[ωB97M-V//ωB97X-D3(BJ)] gaseous Zr(SiMe3)Cl2, name: dichloro(trimethylsilyl)zirconium (remark: not checked against measurements): adiabatic EA = 1.60 eV
[r²SCAN] glassy InGaZnO4, Ga atom (with a share of the trapped electrons; neighbours O at 1.87, 1.88 and 1.93 Å; nearest metal In at 2.66 Å; 2.78 Å from the defect) at interstitial H (charge -1; as a hydroxyl; nearest metals Zn at 2.4 Å, Zn at 2.4 Å, Zn at 2.5 Å, In at 2.7 Å and Ga at 2.8 Å) (remark: such values missed their lab check; a learned potential made the glass; metals trap two of the electrons, and in HSE06 such forms are almost never as stable as charge +1; includes a lasting rearrangement of the glass): gallium-71 quadrupolar coupling C_Q = 21.8 MHz, quadrupole asymmetry parameter η = 0.48
[rev-vdW-DF2] the reaction HCO* → CH* + O* on Ru(10-15) (remark: this method missed its lab check): energy barrier for the surface reaction from the adsorbed initial state = 0.48 eV
[r2SCAN+rVV10] amorphous SiO2 with 4.1 OH per nm², reaction O-[C5H13O2Si]* + HfCl4 → O-HfCl3* + [C5H13O2Si]Cl at a full inhibitor layer of trimethoxy(propyl)silane (bound by Si(nPr)(OMe)3 + H* → SiC5H13O2* + CH4O; 2.8 per nm²), 1.45 nm² cell (remark: one patch of a glass that a learned potential made; the slab has a lower form): Bader charge of the reacting O atom at the transition state = -1.56 e, Bader charge of the reacting Si atom at the transition state = 3.14 e, Bader charge of the reacting Hf atom at the transition state = 2.55 e, Bader charge of the reacting Cl atom at the transition state = -0.69 e
[HSE06] an N vacancy near the interface of SiO2 on Si3N4, 6.2 Å into the amorphous Si3N4 from interface 2, at a site bonded to 3 Si (remark: one site in one model; this method missed its lab check): Fermi contact coupling of 29Si at the atom carrying the most spin, charge state +2 = -791.2 MHz
[r2SCAN molecular dynamics] dimerized Si(100) (2×1) precovered with one H per dimer atom and loaded with an additional 1.7 HF per nm², recoil ejection of SiF2 from the surface, single 5.86 eV recoil event, entire SiF2 fragment knocked perpendicularly away from the surface, initially held by 2 Si–Si bonds with its Si atom 1.38 Å lower than the highest atom, lateral cell area 1.18 nm², 0 K: strongest force attracting the SiF2 species back towards the surface = 3.46 eV/Å, SiF2 rise at max. force = 1.10 Å, SiF2 exit angle relative to the normal as it clears the surface = 8 deg, in-plane centre-of-mass kinetic energy of the SiF2 group as it comes free = 0.00 eV, E_kin (rot. + vib.) of the outgoing SiF2 as it escapes the surface = 0.09 eV, E_k(slab) when the SiF2 gets clear of the surface = 0.94 eV
[r2SCAN+rVV10] free-standing (011) slab of polar orthorhombic (Pca21) Hf0.5Zr0.5O2 with 3 cation layers, polarization axis c, Hf/Zr/Hf/Zr plane sequence, bare slab, positive and negative faces refer to the as-cut polarization (remark: not checked against measurements; the film left that phase as it relaxed, and what it became depends on the search; the k-mesh can miss a band edge): IP of the P+ surface = 6.21 eV, ionisation potential at the negatively polarised face = 7.63 eV, electron affinity (positive polarization face) = 2.13 eV, electron affinity of the negative polar surface = 3.55 eV, calculated energy band gap (counting any surface states) = 4.1 eV
[r²SCAN] 4H-silicon carbide, Al-C pair (Al_Si–C_i), 4H polytype, charge -1, Cs symmetry, atom: the defect's C, with 1 C, 2 Si and 1 Al as neighbours: largest eigenvalue of the on-site force-constant matrix (all other atoms held fixed) = 64.1 eV/Å², second-largest eigenvalue of the single-atom Hessian (all other atoms frozen) = 21.3 eV/Å², self-force constant along the softest principal axis with the rest of the lattice frozen = 12.7 eV/Å²
[optB88-vdW//r2SCAN+rVV10] NH2/NH-terminated amorphous Si3N4 (4.3 NH2/nm², 4.3 NH/nm²), reaction N-H* + Ge2H6 → N-GeH3* + GeH4, 1.16 nm² periodic slab model (remark: r2SCAN+rVV10 missed its lab check on barriers; its edge-sharing tetrahedra may be unusually reactive; one patch of a glass that a learned potential made; the slab has a lower form): reaction barrier from the adsorbed state = 1.40 eV, apparent activation energy relative to the separated reactants = 0.84 eV
[PBEsol + Landauer transport] C11b WSi2(110)/C11b WSi2(110) interface containing 7.1 × 10¹⁴ F atoms/cm², bottom-up layer sequence, 0° between close-packed rows (remark: the same calculation in r2SCAN missed its lab check on sharp joins of pure metals; an idealized interface; sensitive to the cell, as the crystal has few channels; a lower structure may exist): specific resistance = 12.3 fΩ m², ⟨R⟩, average electron reflection probability = 62.8 %, Landauer conductance per unit area = 0.05112 ×10¹⁵ S/m²
[rev-vdW-DF2] the reaction CH3N(CH2)NH2* → CH3NCH2* + NH2* on Mo(110) (remark: this method missed its lab check): energy barrier for the surface reaction from the adsorbed initial state = 0.35 eV
[r2SCAN+rVV10] free-standing (001) slab of polar orthorhombic (Pca21) HfO2 with 6 cation layers, slab at +3% equibiaxial strain, polar axis along [001], coverage of 1 OH⁻ (positive face) and 1 H⁺ (negative face) per 28 Å² (remark: not checked against measurements): average bond distance in metal layer 1 counting from the positively polarised surface = 2.088 Å, average bond distance in metal layer 2 counting from the positively polarised surface = 2.161 Å, average bond distance in metal layer 3 counting from the positively polarised surface = 2.155 Å, average bond distance in metal layer 4 counting from the positively polarised surface = 2.154 Å, average bond distance in metal layer 5 counting from the positively polarised surface = 2.137 Å, average bond distance in metal layer 6 counting from the positively polarised surface = 2.112 Å
[r²SCAN] corundum (alumina), W at the Al position (W_Al) (remark: this charge state isn't settled): minimum W–O interatomic distance in charge state +1 = 1.97 Å, Δr(W) from the lattice site, q = +1 = 0.01 Å, minimum W–O interatomic distance in charge state 0 = 2.05 Å, Δr(W) from the lattice site, q = 0 = 0.00 Å, minimum W–O interatomic distance in charge state -1 = 2.11 Å, Δr(W) from the lattice site, q = -1 = 0.16 Å
[RPBE//r2SCAN+rVV10] AlN(0001), with three F for every four top Al atoms, etch step *AlF2 + HCl(g) → *AlF2-Cl + H (on 1 N) (HCl splitting its H-Cl bond), in-plane supercell area: 1.00 nm2 (remark: not checked against measurements; a higher saddle may lie on the way; a lower path may exist; other bonds change too; the polar slab has an unscreened field; the product isn't quite the equation's; the saddle covers only a later part of the step; the saddle covers only part of the step): E_b,rev = 0.73 eV
[B2GP-PLYP-D3(BJ)//ωB97X-D3(BJ)] the gas-phase dissociative ionization e⁻ + Ni(CO)3(PF3) → Ni(CO)2(PF3)⁺ + CO + 2 e⁻ (remark: not checked against measurements; the double hybrid and the other functionals disagree): thermochemical threshold at 0 K = 11.28 eV
[ωB97M-V/C-PCM//B3LYP-D4] the aqueous oxidation of the Si-Ge bond of Si(OSiH3)3-GeH3 (a cluster model of SiGe under its native oxide) by H2O2, 3 further explicit waters, etchant at 1 mol/L, multistep oxidation (remark: this method missed its lab check; ωB97M-V's barriers for Ge and SiGe are far above those from measured etch rates): Gibbs free energy barrier at 25 °C (largest rise from the reactants or any preceding minimum) = 115.7 kJ mol⁻¹, log10 k (Eyring, per bond, k in s⁻¹, 25 °C, 1 M etchant) = -7.5
[ωB97X-D3(BJ)] product complex of the gas-phase protolysis Ru(EtCp)(dmpd) + HI → Ru(EtCp)I + Hdmpd, singlet; Hdmpd: 2,4-dimethyl-1,3-pentadiene, dmpd: 2,4-dimethylpentadienyl: Ru-C internuclear distance for the bond broken in going from reactants to products = 2.13 Å, Ru–C Mayer BO (bond cleaved in the reaction) = 2.37, H-I internuclear distance for the bond broken in going from reactants to products = 3.28 Å, H–I Mayer BO (bond cleaved in the reaction) = 0.00, r_Ru–I (bond formed during the reaction) = 2.67 Å, Mayer bond order (MBO) of the Ru–I bond created during the reaction = 0.82
[scalar-relativistic ωB97M-V] an isolated pair of neutral Ru and Xe atoms, lowest electronic state found, classical scattering by the repulsive part of the potential, by centre-of-mass energy (remark: not checked against measurements): momentum-transport cross section for collisions at 100 eV = 5.51 Å², momentum-transport cross section for collisions at 300 eV = 3.55 Å², momentum-transport cross section for collisions at 1000 eV = 1.98 Å², momentum-transport cross section for collisions at 3000 eV = 1.07 Å²
[harmonic transition-state theory on rev-vdW-DF2] the reaction HCHO* → CH2* + O* on Al/Co-terminated CoAl(110) (remark: this method missed its lab check on barriers): decadic logarithm of the forward rate coefficient in s⁻¹ at 200 °C = 7.5, decadic logarithm of the forward rate coefficient in s⁻¹ at 300 °C = 8.5, decadic logarithm of the forward rate coefficient in s⁻¹ at 400 °C = 9.2, log10(k_rev/s⁻¹) at 300 °C, per site at unit coverages = 2.0, log10 of the reactive sticking probability at 300 °C = 0.0
[optB88-vdW//rev-vdW-DF2] CF3C(O)O adsorbed on Rh(211) (remark: the same calculation in rev-vdW-DF2 missed its lab check): formation energy referenced to gas-phase H2O, CH4, HF and H2 = 3.10 eV
[ωB97X-D3(BJ)] gaseous Ti(NH2)4⁺, doublet, cation of: tetraamidotitanium: shortest center-to-ligand Ti-N distance = 1.845 Å, largest Ti–N separation between centre and ligand = 2.096 Å, smallest N–Ti–N bond angle = 96 deg, maximum N-Ti-N angle = 116 deg
[HSE06] orthorhombic Pca2_1 HfO2:La (6.25% of cation sites) with compensating vacancies on 1.56% and additional uncompensated vacancies on 1.56% of the O sites, zero external stress, random alloy modelled by one Hf30La2O62 SQS (remark: not checked against measurements): mean static relative permittivity at constant strain = 22.1, ε_∞ (mean) = 4.61, clamped static relative permittivity along a (long axis) = 19.4, clamped static relative permittivity along b = 23.3, ε_33^S (static, polar axis c) = 23.7
[HISS] near-interface Si dangling bond (three Si–C back bonds) in model 3 of polar-face 4H-SiC/SiO2 after F addition, in the 4H-SiC, 0.7 Å away from interface 1 with SiO2, Si face (0001) (remark: one site in one model; the site was built around H, so may be tight; a lower structure may be missing; not checked against measurements): energy released on binding a free F atom, with the defect in charge state 0 both before and after = 6.60 eV, binding energy relative to an isolated F atom (positive if bound) with the Fermi level at the 4H-SiC valence band maximum = 4.78 eV, BE w.r.t. free F atom (positive = bound, midgap E_F in 4H-SiC) = 6.60 eV, BE w.r.t. free F atom (positive = bound, E_F at 4H-SiC CB edge) = 6.24 eV
[ωB97M-V//ωB97X-D3(BJ)] reaction Nb(NH2)2(g) + e⁻ → Nb(NH2)⁺(g) + NH2⁻(g) + e⁻ (remark: not checked against measurements): thermochemical threshold at 0 K = 9.78 eV
[r²SCAN] fluorine-on-oxygen substitutional defect in amorphous indium-gallium-zinc oxide (In:Ga:Zn molar ratio of 4:1:1), charge -1, as a fluoride ion, with two electrons trapped near it, with F bonded to In at 2.18 Å, In at 2.19 Å, In at 2.23 Å (remark: a learned potential made the glass; in a larger cell the conduction band may take its electrons): highest harmonic vibrational frequency of the defect atoms (host fixed) = 357 1/cm, Bader effective charge of that F = -0.79 e
[HSE06 on r2SCAN geometries] amorphous oxide with a metal composition of In:Ga:Zn = 1:3:2, O atom (bonded to 3 Ga; 2.53 Å from the defect) at interstitial H (charge -1; as a hydroxyl; nearest metals Zn at 2.3 Å, Ga at 2.4 Å, Ga at 2.4 Å, In at 2.8 Å and In at 3.2 Å) (remark: such values missed their lab check; a learned potential made the glass; metals trap two of the electrons, and in HSE06 such forms are almost never as stable as charge +1; includes a lasting rearrangement of the glass): ¹⁷O C_Q = 4.18 MHz
[RPBE ΔSCF on r2SCAN+rVV10 geometries] bare Ir(111), Cl atom (in Cl3Ge; bonded to Ge) of reacted GeCl4 (split into Cl3Ge (on Ir) and Cl (on Ir)), coverage 0.98 per nm² (remark: not checked against measurements; other products may be lower; a charge-transfer final state, so the main line may lie higher): Cl 2p3/2 XPS chemical shift referenced to Cl bonded to Ge in the free GeCl4 molecule after addition of the adsorbate-free surface's work function = -2.40 eV
[r2SCAN+rVV10] W(NtBu)2(NMe2)2 adsorbed on bare cubic TaN(100), distorted, coverage 0.65 per nm², intact (remark: the thin slab distorts; the surface is metastable, as it has a lower form; at best metastable, as a reacted form is lower in r2SCAN+rVV10; a bond of the surface opens): adsorption-induced deformation energy of the surface = 2.79 eV, E(adsorbate in adsorbed geometry) − E(relaxed free adsorbate) = 3.36 eV, interaction energy between the distorted adsorbate and distorted surface = -10.97 eV, E_c^nl contribution to E_ads = -1.46 eV
[RPBE//rev-vdW-DF2] SiF adlayer on Si-terminated Mo5Si3(110), periodic surface cell of 1.01 square nanometres (remark: not checked against measurements; at best metastable in rev-vdW-DF2): coverage-dependent average formation energy per adsorbate, θ = 10.9 nm⁻², relative to HF, SiH4 and H2 in the gas phase = -0.77 eV, coverage-dependent average formation energy per adsorbate, θ = 12.9 nm⁻², relative to HF, SiH4 and H2 in the gas phase = -0.57 eV
[r²SCAN] interstitial H in amorphous In-Zn-O with an In/Zn atomic ratio of 2/1, charge +1, H bonded to an O whose In neighbours lie at 2.19, 2.22, 2.25 Å, next O at 1.61 Å from the H (remark: a learned potential made the glass; this method's wavenumbers just missed their lab check): harmonic O–H stretch wavenumber = 2766 1/cm, length of the O–H bond = 1.012 Å, Bader charge of the hydrogen atom = 0.63 e
[HSE06] one N atom replacing one O atom in a-Ga2O3, O site, originally CN = 3 with r(O–Ga) = 1.81, 1.87, 1.92 Å (remark: a learned potential made the glass; not checked against measurements, and a related check on crystals missed; one site in one model): reaction energy ΔE for V_O (charge 0) + ½N2 → filled site (charge -1) with E_F at the conduction band minimum (negative if favourable) = -0.95 eV, reaction energy ΔE for V_O (charge +2) + ½N2 → filled site (charge -1) with E_F at the conduction band minimum (negative if favourable) = -2.10 eV
[GGA-PBEsol] monoclinic (P21/c) ZrO2 with Er on 6.25% of the cation sites and compensating vacancies on 1.56% of the O sites, clamped to the polar phase's (001) plane at 0% biaxial strain, in its own lowest orientation, one quasi-random Zr30Er2O63 cell (remark: not checked against measurements): mean static relative permittivity at constant strain = 20.1, clamped out-of-plane static dielectric constant with the long axis normal to the film and the 2-fold axis in-plane = 17.0, ε_∞ (mean) = 5.23, lowest principal static κ at fixed strain = 16.8, intermediate principal value of the clamped static dielectric tensor = 21.3, highest principal static k value at fixed strain = 22.2